First-principles data

compound & system & method & remark & defect relaxation volume in charge state +2 at E$_F$ = E$_{VBM}$ [Å^3] & V$_{rel}$ (q = +2, E$_F$ = CBM) [Å^3] & change in formation energy per unit tensile biaxial strain in the (001) plane for charge state +2 with the Fermi level at the valence band maximum [meV/%] & strain derivative of the defect formation energy for uniaxial stress along [100] (tensile strain positive), charge state +2, E$_F$ at the VBM, minimum over defect orientations [meV/%] & strain coefficient of the formation energy (tension positive) for uniaxial loading along [100] with free lateral relaxation, most positive over orientations, charge +2, Fermi level at E$_V$ [meV/%] \\
\hline
wurtzite gallium(III) nitride & N on the Ga site (NGa), ground-state structure at each charge state q & HSE & not checked against measurements & 0.4 & 12.6 & -137 & -101 & 64 \\